Simulation summary

| Crystal | Space group | Case | Method | Strain normal to the (001) plane [%] |
|---|---|---|---|---|
| zircon-type hafnium silicate | - | (001) biaxial strain, ε = -3% | r2SCAN | 2.152 |
| LiCa2PSe | P4/mmm | -3% biaxial strain in the (001) plane | r2SCAN | 0.238 |
| ordered Sc0.25In0.25Al0.5N | P-4m2 | (001) biaxial strain, ε = +0.8% | r2SCAN | -1.027 |
| D022 TaPd3 | I4/mmm | +3% biaxial strain in the (001) plane | r2SCAN | -3.251 |
| YSc2InN4 | P4/mmm | (001) biaxial strain, ε = +1% | r2SCAN | -0.634 |
| MgZrZn | P4/nmm | +3.6% biaxial strain in the (001) plane | r2SCAN | -6.704 |
| PdAuZn | I4mm | (001) biaxial strain, ε = +1.5% | r2SCAN | -2.923 |
| tetragonal scheelite bismuth vanadate | I4_1/a | (001) biaxial strain, ε = -1% | r2SCAN | 1.115 |